First-principles data

The reaction Si-O + HBr → Si-Br + H-O of one molecule with one Si-O bond in porous OSG (SiCOH) network of composition Si27C18O45H54 with three Si atoms for every two methyl groups (at one 1.64 Å bond picked for a low transition state, with the attacked Si bonded to 3 O and 1 C, and the leaving O to 2 Si at an angle of 133° to the bond, at the transition state) was studied in r2SCAN+rVV10 (remark: the glass is a bond-switching model), where its interatomic distance from the attacked Si center to the leaving-group O equals 1.85 Å, its d(Si–Br) between the attacked atom and the Br from the molecule equals 2.74 Å, its separation between the incoming molecule's Br and the transferred H equals 2.05 Å and its O(leaving)–H(transferred) distance equals 1.01 Å.
Within one-shot HSE06 on r2SCAN+rVV10 orbitals and geometries, a Pca2_1 HfO2 (111) slab in vacuum (5 cation layers) (polar axis c, 1×2 cell, with 3 × (OH⁻ added on the positive face and H⁺ added on the negative face) per 90 Å² cell) (remark: not checked against measurements) is found to have a bulk energy of the parent phase with respect to monoclinic P21/c bulk of 71.9 meV per cation.